DFT results

AgNi(SO4)F (P-1)
functional: r²SCAN+U
number of 2p electrons per oxygen atom in filled states: 4.9
centre of gravity of the occupied O 2p states with respect to the top of the valence band: -4.06 eV
number of 2p electrons per fluorine atom in filled states: 5.7
centre of gravity of the occupied F 2p states with respect to the top of the valence band: -4.24 eV

TbAuGe (P63mc)
functional: r²SCAN
number of 5d electrons per terbium atom in filled states: 2.2
barycentre of the filled part of the Tb 5d band referenced to the Fermi energy: -3.64 eV
number of 5d electrons per gold atom in filled states: 9.5
barycentre of the filled part of the Au 5d band referenced to the Fermi energy: -5.96 eV
number of 4s electrons per germanium atom in filled states: 1.4
barycentre of the filled part of the Ge 4s band referenced to the Fermi energy: -9.58 eV